Calculations on RbKAuAs (P21/m) with DSH yield a computed smallest direct gap of 2.048 eV.

Calculations on SrPt2SiAl (I-4m2) with r2SCAN yield an energy of formation of -0.99 eV per atom.

With LAK, we obtain for SrRuGa3 (I4mm) a density of states within about 0.2 eV of the Fermi level of 0.504 states/eV per atom.

Calculations on AlGa2NAs2 (Imm2) with LDA yield a volume of 17.6 Å³ per atom.

Calculations on SrZrPd2 (P4/mmm) (-0.5% biaxial strain in the (001) plane) with rev-vdW-DF2 yield a volume of 22.0 Å³ per atom.

Calculations on Ca2Pd3Si (R-3m) (+2% biaxial strain in the (11-20) plane) with PET-OMat-S (machine-learned potential) (remark: without LO-TO splitting) yield a top optical phonon of 238 cm⁻¹.

With PBEsol, we obtain for BaSrAuAs (F-43m) a hole mass (harmonic mean over directions) of 0.221 m_e, a shear modulus (Hill average) of 24.99 GPa, a Young's modulus (Hill average) of 63.17 GPa, an elastic constant C11 of 88.77 GPa and an elastic constant C12 of 22.49 GPa.

Calculations on Ga2At3 (I41/amd) (ε_biax = +0.75% in the (110) plane) with HSE06 yield a computed band gap of 0.00 eV.

Calculations on Zr3TiV4Ge4 (I4mm) with PET-MAD-S 1.6 (machine-learned potential) yield a lowest optical phonon at the zone centre (negative if imaginary) of 103.1 cm⁻¹.

With r2SCAN, we obtain for Al3PAs2 (Imm2) (remark: without LO-TO splitting) a top optical phonon of 423 cm⁻¹.

Calculations on WV2C2 (R-3m) with LDA yield a volume of 10.4 Å³ per atom.

With r2SCAN+D3(BJ), we obtain for Li3TaO4 (I-42m) a mean electronic relative permittivity of 2.955, a long-wavelength refractive index (mean over directions) of 1.719 and a birefringence (extraordinary less ordinary index) of -0.013.